Compound & System & Theory & Remark & Log10 of the forward rate constant in s⁻¹ (200 °C) & Log10 of the forward rate constant in s⁻¹ (300 °C) & Log10 of the forward rate constant in s⁻¹ (400 °C) \\
\hline
reaction Ru(CH3)Cp(CO)2* → RuCp(CO)2* + CH3* on Ru(0001) precovered with 10.1 O per nm² & A = 1.59 nm² & harmonic transition-state theory on r2SCAN+rVV10//rev-vdW-DF2 & the same calculation in rev-vdW-DF2 missed its lab check on clean surfaces' barriers; may be too fast, as any rise to the separated fragments isn't counted & -1.6 & 1.2 & 3.2 \\